First-principles data

La2AlRhO6 (P21/c, monoclinic) by HSE06 → bulk modulus in HSE06 190 GPa, shear modulus in HSE06 94 GPa, Young's modulus in HSE06 243 GPa
Ta13O33 (C2, monoclinic) by r2SCAN → volume 13.8 Å³/atom
Se3O4 (P3121, trigonal) by HSE06 → theoretical band gap 2.28 eV
FeAl6Ge4S12 (I-43m, cubic) by r2SCAN+rVV10 → density 2.83 g/cm³, energy above competing phases 264 meV/atom, cohesive energy 4.16 eV/atom
Ni26Bi15S16 (P1, triclinic) by r2SCAN+rVV10 → volume 17.6 Å³/atom
YNiRh2B (P4/mmm) by r2SCAN → formation energy -0.74 eV/atom
Gd2IrO6 (P321, trigonal) by r2SCAN → density 7.99 g/cm³, energy above competing phases 30 meV/atom, cohesive energy 6.00 eV/atom
GeSi2O6 (C2, monoclinic) by DD-r2SCANH with spin-orbit coupling → excess of the least direct gap over the band gap by DD-r2SCANH 0.13 eV